Calculated properties

1. α-cristobalite SiO2(101) with single silanols (one OH per surface Si) at 4.9 per nm², reaction O-HfCl3* + HCOOH → O-HfCl2(O2CH)* + HCl (co-reactant's ligand exchange; following O-H* + HfCl4 → O-HfCl3* + HCl; the grafted Hf is bonded to one O and one OH of the surface), lateral cell area of 1.63 nm²: r2SCAN+rVV10 (remark: the saddle may be that of another motion) difference in zero-point energy between the transition state and the adsorbed state -0.13 eV, ZPE correction to the apparent activation barrier, measured from the separated reactants -0.08 eV
2. biaxially strained Cl-covered Si(001)-(2×1), ε = +3.0%, reaction H(g) + Cl* → HCl(g) (abstraction by a radical) at a surface Si atom, lateral cell area of 2.51 nm²: r2SCAN+rVV10 difference in zero-point energy between the transition state and the adsorbed state -0.01 eV, ZPE correction to the apparent activation barrier, measured from the separated reactants 0.02 eV, ZPE contribution to the adsorption energy of the precursor state before reaction 0.03 eV, ΔZPE of reaction (separated reactants → separated products) 0.14 eV
3. otherwise H-covered Si(001)-2×1, reaction GeCl4(g) → GeCl3* + Cl* (dissociative adsorption) at the two atoms of one dimer (bare Ge and bare Ge), 2.36 nm² cell: r2SCAN+rVV10 difference in zero-point energy between the transition state and the adsorbed state -0.01 eV, ZPE correction to the apparent activation barrier, measured from the separated reactants 0.00 eV, ZPE contribution to the adsorption energy of the precursor state before reaction 0.01 eV, ΔZPE of reaction (separated reactants → product) 0.02 eV